Calculated properties

GGA-PBEsol predicts that ZrNbO4 [P4/mmm] has a crystallographic density Dx of 6.567 g/cm3, a ⟨dNN⟩ of 2.157 angstrom, a lattice parameter a of 3.552 angstrom, a c lattice constant of 4.972 angstrom and a mean Nb-site bond distance (CN = 8) of 2.151 angstrom. GGA-PBEsol gives TaWCN [R3m] (-3% uniaxial strain along [0001]) a V/N of 10.5 Å³/atom. GGA-PBE gives Li2TaNbO6 [R3] (+3.6% uniaxial strain along [0001], other dimensions held) a calculated minimum direct band gap of 3.480 eV. GGA-PBEsol predicts that Lu4Ag2LiCuS8 [No. 8] ((001) plane strained biaxially by -2.25%) has a mh* (harmonic average over directions) of 0.525 m_0 and a mean in-plane normal stress in the tension-positive convention of -3.017 GPa. MACE-MPA-0 (machine-learned potential) predicts that In4P2AsSb [No. 115] has an elastic tensor component C44 of 30.00 GPa, a Poisson's ratio (Hill) of 0.327, an empirically predicted hardness HV of 3.231 GPa, an isotropic aggregate VP of 4.060 km s⁻¹, an aggregate shear-wave velocity VS of 2.060 km s⁻¹ and a θD^el of 222.3 K. Stillinger-Weber (force field) gives Zn2STe [No. 156] (P = 0.5 GPa) (remark: without LO-TO splitting) a highest phonon wavenumber at q = 0 (without LO–TO splitting) of 421 cm⁻¹. GGA-PBE gives K4MoPtF12 [R-3m] a formation energy from the elements of -2.41 eV/atom. GGA-PBEsol predicts that monoclinic HfO2 [No. 14] ((001) plane strained biaxially by -0.75%) has an elastic strain energy of 1.892 meV/atom and a mean in-plane normal stress in the tension-positive convention of -3.354 GPa.